Simulation summary

We ran PBEsol on Al2PAs in P-4m2 (+2.4% uniaxial strain along [001], other dimensions held) and found that its computed E_gap is 1.08 eV.
When MgP₃ in R3̄m (using the AlP₃ cell parameters) is calculated with HSE06, the electronic density of states near the Fermi level (within about 0.2 eV) is 0.255 states/eV per atom.